Computed values

Calculations on the Mn-on-Ga or Mn-on-In substitutional defect at the interface of In0.5Ga0.5P on (001) GaAs (2D concentration of 1.56×10¹⁴ atoms per cm²) with r2SCAN yield an interfacial segregation energy relative to bulk GaAs of -0.20 eV, an interfacial segregation energy relative to bulk In0.5Ga0.5P of -0.04 eV and a partition energy E_part (in In0.5Ga0.5P − in GaAs) of -0.16 eV.
With HSE06, we obtain for oxygen interstitial at the interface between type-A CoSi2(111) and Si(111) (2D concentration of 1.95×10¹⁴ atoms per cm²) (remark: the contact is strongly strained; a lone dopant may differ; an idealized interface; the same calculation in r2SCAN failed its lab check) an E(impurity at interface) − E(impurity in bulk Si) of -0.37 eV, an interfacial segregation energy relative to bulk CoSi2 of -1.53 eV and a relative solute energy in bulk CoSi2 (solute in bulk Si taken as zero) of 1.16 eV.
With r2SCAN, we obtain for Sn_Si substitutional impurity at the TiSi(101)∥Si(001) interface (2D concentration of 0.84×10¹⁴ atoms per cm²) (remark: an idealized interface; this method failed its lab check) an E(impurity at interface) − E(impurity in bulk Si) of -0.25 eV, an interfacial segregation energy relative to bulk TiSi of -1.50 eV and a Schottky barrier height change for electrons relative to the clean interface of -0.02 eV.
Calculations on Na as an interstitial at the interface of Si0.5Ge0.5 on Si(001) (1.69×10¹⁴ per cm²) with HSE06 (remark: the alloy is an ordered stand-in) yield an E(impurity at interface) − E(impurity in bulk Si) of -0.21 eV, an interfacial segregation energy relative to bulk Si0.5Ge0.5 of 0.03 eV and a relative solute energy in bulk Si0.5Ge0.5 (solute in bulk Si taken as zero) of -0.24 eV.